First-principles data

[r2SCAN+D3(BJ)] Mg2BrI3 (Pm), sheet, 2 layers: valence band maximum below the vacuum level = 6.65 eV
[DFT-PBEsol] Ta3WTi2C6 (P-1), neutral C vacancy (next to 3 Ta and 3 Ti), 24-atom cell, from the pure elements: formation energy = 0.78 eV
[MS1] Ir5Co (Pm): net spin moment = 0.32 μ_B/atom
[MACE-MPA-0 (machine-learned potential)] calcium palladium gallium germanide (Ca3PdGa3Ge2) (No. 157), Sn incorporated on the Ge sublattice (Sn_Ge), 1 out of 6: ΔE_sub = 0.31 eV
[HSE06@PBE] BiSbTe3 (No. 11), isolated sheet, 2-layer stack: electron affinity = 4.20 eV
[MACE-MPA-0 (machine-learned potential)] lithium titanium telluride (LiTiTe2) (No. 164), (11-20) facet, film thickness 9.7 Å: surface energy σ = 0.36 J/m2
[DFT-r2SCAN] Ti3Ir intermetallic (No. 225), (110) facet, film thickness 8.8 Å: calculated energy band gap = 0.00 eV [observed: bulk Ti3Ir (A15, Pm-3n): band gap 0 eV (a metal, no gap)]
[PBE0] Be2Ge2PSbAs2 (C2): volume = 20.3 Å3/atom
[AM05] LaAsS (No. 62), neutral La monovacancy (V_La), 48-atom simulation cell, with respect to the elemental phases (remark: doubtful: it includes the strain energy of another functional's geometry): formation energy = 7.51 eV
[DFT-HSE06] Zr6InAl intermetallic (No. 200): density of electronic states g(E) within roughly 0.4 eV on either side of the Fermi level = 0.897 states/eV per atom
[MACE-MPA-0 (machine-learned potential)] scandium chromium carbide (Sc2CrC2) (No. 12): G_Hill = 71.72 GPa, aggregate Young's modulus Y (VRH) = 179.8 GPa, Poisson's ratio (Hill) = 0.253, longitudinal acoustic velocity (polycrystalline average) = 7.284 km/s, transverse elastic wave velocity in the polycrystal = 4.186 km/s, ΘD (elastic) = 581.9 K
[DFT-HSE06] strontium lanthanum iridium germanide (SrLaIr2Ge4) (No. 38), (010) facet, film thickness 8.8 Å: work function Φ = 3.56 eV